1. UPt (Cmcm): DFT-r2SCAN Drude plasma energy ħΩ_p 3.25 eV, √⟨v_F²⟩ 2.91 ×10⁵ m/s, λ × ρ0 15.1 ×10⁻¹⁶ Ω m², lowest free-carrier plasma energy 2.38 eV, maximum Drude plasma frequency 3.91 eV, resistivity–mean free path product along the best axis 10.7 ×10⁻¹⁶ Ω m²
2. Ca₃Zn₂Ge₄ (C2/m): DFT-r2SCAN Drude plasma energy ħΩ_p 2.86 eV, √⟨v_F²⟩ 6.32 ×10⁵ m/s, λ × ρ0 39.0 ×10⁻¹⁶ Ω m², lowest free-carrier plasma energy 1.94 eV, maximum Drude plasma frequency 3.33 eV, resistivity–mean free path product along the best axis 29.8 ×10⁻¹⁶ Ω m²